{"formula": "Sr2Ni16Al", "sg": "R3m", "xc": "r²SCAN", "g(EF) [per eV per atom]": 0.99}
{"formula": "LiAsF6·3H2O", "sg": "P6_3mc", "xc": "r2SCAN+rVV10", "mean Bader charge on lithium atoms [e]": 0.91, "mean Bader charge on hydrogen atoms [e]": 0.62, "mean Bader charge on arsenic atoms [e]": 3.26, "mean Bader charge on oxygen atoms [e]": -1.24, "mean Bader charge on fluorine atoms [e]": -0.70}
{"formula": "Y2Ti2Co15", "sg": "R-3m", "xc": "r²SCAN", "bare plasma frequency ωpl [eV]": 2.76, "Fermi-surface rms average of vF [×10⁵ m/s]": 2.51, "product of electrical resistivity ρ and carrier mean free path λ [×10⁻¹⁶ Ω m²]": 20.4, "minimum plasma frequency [eV]": 2.70, "highest plasma frequency ωp in any direction [eV]": 2.79, "ρ0λ along the best axis [×10⁻¹⁶ Ω m²]": 20.1}
{"formula": "NaCuZrTe3", "sg": "Pnma", "xc": "r2SCAN+rVV10", "distance to the convex hull [meV/atom]": 0.0, "E_coh per atom [eV atom⁻¹]": 4.00, "mass density [g/cm^3]": 5.76, "SOC-corrected formation energy [eV atom⁻¹]": -0.862}
{"formula": "Cu7Au", "sg": "Fm-3m", "xc": "r²SCAN", "E_f [eV atom⁻¹]": 0.00}
{"formula": "Co5Ni", "sg": "C2/m", "xc": "r²SCAN", "magnetization [T]": 1.80, "Fermi-level spin polarization [%]": -69}
{"formula": "BaAg2AsSe4", "sg": "I222", "xc": "r2SCAN+rVV10", "mean atoms-in-molecules (AIM) basin volume for Ag [Å^3]": 22.2, "mean atoms-in-molecules (AIM) basin volume for Ba [Å^3]": 27.2, "mean atoms-in-molecules (AIM) basin volume for As [Å^3]": 18.9, "mean atoms-in-molecules (AIM) basin volume for Se [Å^3]": 30.9}
{"formula": "ZrMn4P2", "sg": "P4_2/mnm", "xc": "r²SCAN", "Vzz(Zr) [×10²¹ V/m²]": 0.98, "EFG asymmetry parameter η at the Zr site": 0.36, "magnitude of e²qQ/h at the Zr site [MHz]": 4.17, "highest-frequency Zr NQR line [MHz]": 1.22, "Vzz(Mn) [×10²¹ V/m²]": -3.23, "EFG asymmetry parameter η at the Mn site": 0.24}
{"formula": "Ti5NiRh4", "sg": "P4/mmm", "xc": "r²SCAN", "orbital-resolved DOS at EF for Ti 3d (eV⁻¹ per Ti atom)": 1.28, "orbital-resolved DOS at EF for Ni 3d (eV⁻¹ per Ni atom)": 0.72, "orbital-resolved DOS at EF for Rh 4d (eV⁻¹ per Rh atom)": 0.70}
{"formula": "Na2SrSn4", "sg": "C2/c", "xc": "r²SCAN", "E_f [eV atom⁻¹]": -0.41}
{"formula": "BiCrO4F", "sg": "C2/m", "xc": "r²SCAN", "magnitude of e²qQ/h at the Cr site [MHz]": 8.38, "highest-frequency Cr NQR line [MHz]": 4.31, "Vzz(F) [×10²¹ V/m²]": 8.16, "EFG asymmetry parameter η at the F site": 0.32}
{"formula": "Nb4C3S", "sg": "P6_3/mmc", "xc": "r²SCAN", "hyperbolic bandwidth [eV]": 0.00, "⟨ε2^inter⟩ (800–2500 nm)": 41}
{"formula": "As2Se2S", "sg": "R3m", "xc": "r2SCAN+rVV10", "electron effective mass for density of states calculations [m_0]": 0.58, "CB effective density of states at 300 K [per cm³]": 1.1e+19, "energy separation to the next conduction band [eV]": 0.21, "effective mass of a hole (m*h) [m_0]": 0.50, "mh* (DOS) [m_0]": 2.3, "Nv at 300 K [per cm³]": 9e+19}
{"formula": "ZrTi2Ga5", "sg": "I4/mmm", "xc": "r²SCAN", "cell volume per atom [A^3/atom]": 16.2}
{"formula": "Cs2UF6", "sg": "P-3m1", "xc": "r2SCAN+U", "electron effective mass for density of states calculations [m_0]": 35, "CB effective density of states at 300 K [per cm³]": 5.1e+21, "gap to the next-higher conduction band in the same spin channel [eV]": 0.00, "spin splitting between the conduction band edges [eV]": 0.55, "mh* (DOS) [m_0]": 22, "Nv at 300 K [per cm³]": 2.6e+21}
{"formula": "Sr3PdPt8", "sg": "R-3m", "xc": "r²SCAN", "bulk resistivity times mean free path along the axis where the product is largest [×10⁻¹⁶ Ω m²]": 31.0}
{"formula": "C9H11CdClN6O", "sg": "P-1", "xc": "r2SCAN+rVV10", "cell volume per atom [A^3/atom]": 10.8}
{"formula": "ordered Mg2.75Zn2.25Cu", "sg": "Cmmm", "xc": "r²SCAN", "interband ε2 at 0.5 eV": 124, "interband ε2 at 0.75 eV": 81, "interband ε2 at 1 eV": 79, "interband ε2 at 1.25 eV": 50, "interband ε2 at 1.5 eV": 31, "interband ε2 at 2 eV": 18}
{"formula": "La2MnIr2", "sg": "Immm", "xc": "r²SCAN", "bulk resistivity times mean free path along the axis where the product is largest [×10⁻¹⁶ Ω m²]": 27.7}
{"formula": "ScCo2Al10", "sg": "Cmcm", "xc": "r²SCAN", "orbital-resolved DOS at EF for Sc 3d (eV⁻¹ per Sc atom)": 0.95, "orbital-resolved DOS at EF for Co 3d (eV⁻¹ per Co atom)": 0.45, "orbital-resolved DOS at EF for Al 3p (eV⁻¹ per Al atom)": 0.16}
{"formula": "Pt5Si", "sg": "C2/m", "xc": "r²SCAN", "density of states at the Fermi energy including spin-orbit interaction [per eV per atom]": 0.68, "cohesive energy per atom with spin-orbit coupling (SOC) [eV atom⁻¹]": 5.32}
{"formula": "Mn2CrSe6", "sg": "C2/m", "xc": "r2SCAN+rVV10", "Vzz(Mn) [×10²¹ V/m²]": -0.15, "EFG asymmetry parameter η at the Mn site": 0.38, "magnitude of e²qQ/h at the Mn site [MHz]": 1.19, "highest-frequency Mn NQR line [MHz]": 0.349, "Vzz(Cr) [×10²¹ V/m²]": -0.39, "EFG asymmetry parameter η at the Cr site": 0.60}
{"formula": "Co2PdGa3", "sg": "P4/mmm", "xc": "r²SCAN", "perceptual lightness L*": 70, "CIELAB a*": 2, "b* coordinate in CIELAB colour space": 0.00, "colour coordinate C* (CIELAB)": 2}
{"formula": "SrNi9P5", "sg": "P63/mmc", "xc": "r²SCAN", "orbital-resolved DOS at EF for Sr 4d (eV⁻¹ per Sr atom)": 0.48, "orbital-resolved DOS at EF for Ni 3d (eV⁻¹ per Ni atom)": 0.58, "orbital-resolved DOS at EF for P 3p (eV⁻¹ per P atom)": 0.37}
{"formula": "Sr4NiRh3O12", "sg": "Im-3m", "xc": "r2SCAN+U", "magnetization [T]": 0.39, "Fermi-level spin polarization [%]": -64}
{"formula": "arsenic trisulfide", "sg": "R-3m", "xc": "r2SCAN+rVV10 shifted to the HSE06 gap", "static index of refraction (electronic only)": 4.54, "high-frequency relative permittivity": 20.6, "589 nm refractive index": 5.70, "long-wavelength refractive-index anisotropy": 0.592, "birefringence at 589 nm": 1.171, "direct absorption onset at α = 1 μm⁻¹ [eV]": 1.42, "experimental value": "As2S3 (amorphous): refractive index = 2.4 (infrared); As2S3 (orpiment, P21/c): size of the birefringence = 0.62 (at 589 nm); As2S3 (phase not stated): electronic permittivity = 7.5"}
{"formula": "potassium heptafluoroniobate", "sg": "P2_1/c", "xc": "r²SCAN", "E_f [eV atom⁻¹]": -3.38}
{"formula": "Y3PtO", "sg": "Cmcm", "xc": "r²SCAN", "mean atoms-in-molecules (AIM) basin volume for Y [Å^3]": 17.1, "mean atoms-in-molecules (AIM) basin volume for Pt [Å^3]": 36.6, "mean atoms-in-molecules (AIM) basin volume for O [Å^3]": 14.4}
{"formula": "CaAu4Sn5", "sg": "Immm", "xc": "r²SCAN", "E_f [eV atom⁻¹]": -0.26}
{"formula": "Cs4Au3", "sg": "I-43d", "xc": "r²SCAN", "Cs 5p electron count per atom (filled states)": 6.0, "occupied Cs 5p band center relative to the Fermi level [eV]": -10.73, "Au 5d electron count per atom (filled states)": 9.9, "occupied Au 5d band center relative to the Fermi level [eV]": -4.22}
{"formula": "Ca4Pd4Sn3", "sg": "C2/c", "xc": "r²SCAN", "E_f [eV atom⁻¹]": -0.83}
{"formula": "Tl2Mn3F8", "sg": "C2/m", "xc": "r2SCAN+U shifted to the HSE06 gap", "direct absorption onset at α = 1 μm⁻¹ [eV]": 4.63, "calculated excess of the optical onset over the energy gap [eV]": 0.38, "direct absorption onset at α = 10 μm⁻¹ [eV]": 6.13, "direct absorption coefficient at 589 nm [per μm]": 0.00, "theoretical maximum power conversion efficiency of a 0.5 μm thick solar cell from direct absorption [%]": 0.0}